Computed values

BaCuAlSi2S7 [P31] / DFT-r2SCAN / average volume per atom: 22 Å^3/atom
Sc5Ti6B10C6 [#156] / r2SCAN+rVV10 / average volume per atom: 10 Å^3/atom